Simulation summary

r²SCAN run on amorphous InGaZnO4 (a-InGaZnO4), Ga atom (bonded to 4 O; 2.26 Å from the defect) at interstitial H (charge -1; as a hydroxyl; nearest metals Ga at 2.3 Å, Ga at 2.4 Å, Zn at 2.4 Å, In at 2.6 Å and Zn at 2.7 Å) (remark: not checked against measurements; a learned potential made the glass; it may ionize in a larger cell; metals trap two of the electrons, and in HSE06 such forms are almost never as stable as charge +1; includes a lasting rearrangement of the glass; without the cell's charged background, about 0.2 eV higher per unit of positive charge; with the core hole its sign may differ) finished: initial-state Ga 1s binding-energy shift (relative to its element's mean in the defect-free film) = 0.08 eV, initial-state Ga 1s binding-energy shift (relative to the same atom without the defect) = 0.15 eV
r²SCAN run on amorphous Ga2O3 (a-Ga2O3), Ga atom (bonded to 4 O; 2.60 Å from the defect) at an O vacancy (charge +2; the missing O was bonded to 3 Ga; nearest metals Ga at 2.4 Å, Ga at 2.5 Å, Ga at 2.6 Å, Ga at 3.5 Å and Ga at 3.5 Å) (remark: not checked against measurements; a learned potential made the glass; includes a lasting rearrangement of the glass; without the cell's charged background, about 0.2 eV higher per unit of positive charge; with the core hole its sign may differ) finished: initial-state Ga 1s binding-energy shift (relative to its element's mean in the defect-free film) = 0.24 eV, initial-state Ga 1s binding-energy shift (relative to the same atom without the defect) = -0.01 eV